DFT results

When HfCl4 adsorbed on a full inhibitor layer of trimethoxy(propyl)silane (bound by Si(nPr)(OMe)3 → SiC5H13O2* + CH2O* + ½ H2; 2.0 per nm²), less one molecule per cell, on bare molybdenum(110) (1.54 nm² of surface per supercell) is calculated with transition-state theory on optB88-vdW//r2SCAN+rVV10 (remark: not checked against measurements; it binds more strongly between the inhibitors; with estimated vibrations), the Arrhenius activation energy of molecular desorption (250 °C) is 2.32 eV, the log10 of the rate constant of molecular desorption in s⁻¹ (150 °C) is -10.5, the log10 of the rate constant of molecular desorption in s⁻¹ (250 °C) is -5.2 and the log10 of the rate constant of molecular desorption in s⁻¹ (350 °C) is -1.7.
We ran transition-state theory on optB88-vdW//r2SCAN+rVV10 on RuO4 adsorbed on a full inhibitor layer of pivalic acid (bound by tBuCOOH + OH* → C5H9O2* + H2O; 2.8 per nm²), less one molecule per cell, on amorphous SiO2 with 4.1 OH per nm² (1.45 nm² cell) (remark: not checked against measurements; one patch of a glass that a learned potential made; the slab has a lower form; with estimated vibrations) and found that its Arrhenius activation energy of molecular desorption (250 °C) is 0.55 eV, its log10 of the rate constant of molecular desorption in s⁻¹ (150 °C) is 8.8, its log10 of the rate constant of molecular desorption in s⁻¹ (250 °C) is 10.1 and its log10 of the rate constant of molecular desorption in s⁻¹ (350 °C) is 11.0.
We ran transition-state theory on optB88-vdW//r2SCAN+rVV10 on bis(ethylcyclopentadienyl)ruthenium adsorbed on a full inhibitor layer of (dimethylamino)trimethylsilane (bound by SiMe3(NMe2) → SiC5H14N* + ½ H2; 2.0 per nm²), less one molecule per cell, on bare W(110) (1.48 nm² cell) (remark: not checked against measurements; with estimated vibrations) and found that its Arrhenius activation energy of molecular desorption (250 °C) is 1.55 eV, its log10 of the rate constant of molecular desorption in s⁻¹ (150 °C) is 0.2, its log10 of the rate constant of molecular desorption in s⁻¹ (250 °C) is 3.8 and its log10 of the rate constant of molecular desorption in s⁻¹ (350 °C) is 6.1.
We ran transition-state theory on r2SCAN+rVV10 on MoO2Cl2 adsorbed on a full inhibitor layer of benzenethiol (bound by PhSH + NH2* → C6H5S* + NH3; 3.4 per nm²) on a-Si3N4 slab terminated by NH2 (4.3 nm⁻²) and NH (4.3 nm⁻²) (1.16 nm² of surface per supercell) (remark: not checked against measurements; one patch of a glass that a learned potential made; the slab has a lower form; with estimated vibrations) and found that its Arrhenius activation energy of molecular desorption (400 °C) is 0.61 eV, its log10 of the prefactor of molecular desorption in s⁻¹ (400 °C) is 17.6, its log10 of the rate constant of molecular desorption in s⁻¹ (250 °C) is 11.7 and its log10 of the rate constant of molecular desorption in s⁻¹ (400 °C) is 13.0.